Simulation summary

InAlP2 in P-4m2, Re on In's site / DD-RSH-CAM / closest rhenium–phosphorus distance, charge state +2 2.31 Å / displacement of Re from the lattice site in charge state +2 0.02 Å / closest rhenium–phosphorus distance, charge state +1 2.31 Å / displacement of Re from the lattice site in charge state +1 0.02 Å / closest rhenium–phosphorus distance, charge state 0 2.31 Å / displacement of Re from the lattice site in charge state 0 0.02 Å